DFT results

Crystal & Symmetry & Theory & Remark & Highest Gamma-point phonon wavenumber of the calculated cell [cm⁻¹] & Mixing energy relative to PbSn$_2$Te$_3$ and PbSn$_2$Se$_3$ in the Immm structure [meV per atom] \\
\hline
monoclinic Sn$_4$Pb$_2$TeSe$_5$ & #5 & GGA-PBEsol & doubtful: it relaxed to a cell whose proportions differ from the given one's by over 8% & 139.4 & 6.984 \\